DFT results

- InRbCs2F6 in R-3, rhombohedral: DFT-PBEsol V/N 20.9 Å^3/atom
- In4HgAs4S in R3m, rhombohedral, in the unit cell of HgIn4P4S: SevenNet-0+D3(BJ) (machine-learned potential) wavenumber of the lowest-lying optical phonon at the Brillouin zone centre (negative if imaginary) 12.45 1/cm
- PbTi10Si in C2/m, monoclinic: DFT (r2SCAN) wavenumber of the lowest-lying optical phonon at the Brillouin zone centre (negative if imaginary) 78.57 1/cm
- CdZnIn4O8 in R3m: hybrid DFT (HSE06) calculated VBM–CBM gap 2.07 eV